With r2SCAN meta-GGA, we obtain for ZnCo4Zr3 in R-3m a D(E) averaged from about 0.2 eV below to about 0.2 eV above E_F of 0.409 states/eV per atom, a spin polarisation in the vicinity of the Fermi level of 36.26 % and a highest spin magnetic moment among all atomic sites of 1.230 μ_B.
With r2SCAN meta-GGA, we obtain for MgCa2Te3 in P-3m1 (remark: without LO-TO splitting) a highest optical phonon frequency at Γ of 245 cm⁻¹.
With SG4, we obtain for Ga3CuP2Se2 in P-4m2 an effective mass of electrons of 0.08 mₑ.
With PBEsol on HSE06 bands + SOC, we obtain for ordered Ge0.75Si0.25 in P-4m2 an isotropically averaged electron mobility μ_e at 300 K of 16410 cm²/(V s), a μ_e,ab (300 K) of 15110 cm²/(V s), a 300 K electron mobility along the crystallographic c-axis of 19010 cm²/(V s), a hole mobility μ_h at 300 K (averaged over directions) of 1765 cm²/(V s), a μ_h,ab (300 K) of 1768 cm²/(V s) and a hole mobility μ_h along [001] at 300 K of 1760 cm²/(V s). Experiment gives Ge0.75Si0.25 (alloy, Fd-3m) an electron mobility of 370 cm²/(V s) (2.9e+16 carriers per cm³).
With rVV10, we obtain for LaHBrI in R3m (at 0.5 gigapascals) an atomic volume of 27.4 Å^3/atom.
Calculations on hexagonal WSi2 in P6222 (-0.8% uniaxial strain along [11-20]) with N12 yield a lowest q = 0 optical phonon frequency ν_opt (minus sign if imaginary) of 140.2 cm⁻¹.
Calculations on NiRh2YB in P4/mmm (uniaxial ε_[100] = +2%, ε_⊥ = 0) with DFT (PBEsol) yield a lowest q = 0 optical phonon frequency ν_opt (minus sign if imaginary) of 77.32 cm⁻¹.
With DFT (PBEsol), we obtain for BaCaIrAgN in Imma (+0.5% biaxial strain in the (001) plane) a D(E) averaged from about 0.2 eV below to about 0.2 eV above E_F of 0.406 states/eV per atom, an elastic strain energy of 0.692 meV/atom and an average of the two in-plane principal stresses (tension taken as positive) of 1.014 GPa.
With rev-vdW-DF2, we obtain for NiMoTi2 in P4/mmm a ΔH_f of -0.29 eV atom⁻¹.
With evGW0@r2SCAN, we obtain for SnSiO3 in R-3 (on the lattice of ZnSiO3) (remark: doubtful: a control may not isolate what it is meant to, or may not be quite as described) a theoretical minimum direct energy gap of 1.852 eV.
With r2SCAN+D3(BJ), we obtain for WRb2OCl5 in I4mm (uniaxial strain ε = +1.5% along [001]) an atomic volume of 26.2 Å^3/atom.
Calculations on Ca2H2BrI in P4mm (lattice fixed to that of Sr2H2BrI) with DFT-LDA yield a lowest q = 0 optical phonon frequency ν_opt (minus sign if imaginary) of 61.82 cm⁻¹, a one-third of the trace of the high-frequency dielectric tensor of 4.607, a static refractive index n(0) averaged over directions of 2.146 and a refractive index difference n_e − n_o of 0.003.
With HSE06 hybrid DFT, we obtain for InKSiGeO6 in C2 an atomic volume of 13.0 Å^3/atom.
Calculations on CaFePtSi2 in I-4m2 with HSE12 yield a theoretical electronic band gap of 0.00 eV.
Calculations on AlNi2Ca in R-3m with MS1 yield a ΔH_f of -0.33 eV atom⁻¹.
Calculations on GaAuTiSc in P4mm with LAK yield a D(E) averaged from about 0.2 eV below to about 0.2 eV above E_F of 0.821 states/eV per atom and an average v_F of 3.083 10⁵ m/s.
Calculations on CaZn3S2Se2 in R3m with DFT-LDA yield a theoretical minimum direct energy gap of 1.124 eV.
With MGGAC, we obtain for Nb2Mo2CN3 in Pmm2 a D(E) averaged from about 0.2 eV below to about 0.2 eV above E_F of 0.276 states/eV per atom.
With vdW-DF3-opt2, we obtain for PbHgSn2Se4 in C2/m (remark: doubtful: it includes the strain energy of another functional's geometry) a ΔH_f of -0.38 eV atom⁻¹.
Calculations on Sn2SSeTe2 in P3m1 with BEEF-vdW (remark: doubtful: it relaxed to a cell whose proportions differ from the given one's by over 8%) yield an atomic volume of 30.2 Å^3/atom.
Calculations on LiZnPO4 in I-4 (-1% uniaxial strain along [100]) with HSE06 hybrid DFT yield a theoretical minimum direct energy gap of 7.159 eV.
With DFT (PBEsol), we obtain for Ca2NCl in P6_3/mmc (remark: without LO-TO splitting) a highest optical phonon frequency at Γ of 512 cm⁻¹.
With HSE06 hybrid DFT, we obtain for C54 TiGe2 a D(E) averaged from about 0.2 eV below to about 0.2 eV above E_F of 0.256 states/eV per atom.
Calculations on MgLiH3 in R3c with HISS yield an atomic volume of 9.3 Å^3/atom.
Calculations on ZnSr2Te2F2 in P-4m2 with HSE06 hybrid DFT yield a theoretical minimum direct energy gap of 2.678 eV.
Calculations on tetragonal Heusler FeRh2Sb with WC yield a D(E) averaged from about 0.2 eV below to about 0.2 eV above E_F of 0.804 states/eV per atom, an average v_F of 2.976 10⁵ m/s, a spin polarisation in the vicinity of the Fermi level of -54.84 % and a highest spin magnetic moment among all atomic sites of 2.901 μ_B.
With DFT (PBEsol), we obtain for GaNi2Ta in P4/mmm a D(E) averaged from about 0.2 eV below to about 0.2 eV above E_F of 0.677 states/eV per atom, an average v_F of 4.780 10⁵ m/s, a Voigt–Reuss–Hill shear modulus of 72.07 GPa, an isotropic Young's modulus in the Voigt–Reuss–Hill (VRH) scheme of 193.5 GPa, a C11 of 255.5 GPa and a C12 of 182.2 GPa.
With HSE06 hybrid DFT, we obtain for layered NbLiO2 (uniaxial strain ε = +3% along [11-20]) a theoretical electronic band gap of 2.06 eV.
Calculations on AgZn2AlSe4 in I-42m with r2SCAN meta-GGA yield a ΔH_f of -0.78 eV atom⁻¹.
With r2SCAN+SOC, we obtain for CuTi2C in P6_3/mmc a theoretical electronic band gap of 0.00 eV.
With HSE06 hybrid DFT, we obtain for Ba2CN2Br2 in C2/m a theoretical electronic band gap of 4.98 eV.
With r2SCAN meta-GGA, we obtain for PtLi2O3 in C2/m (at 5 gigapascals) a static relative permittivity of 14.5.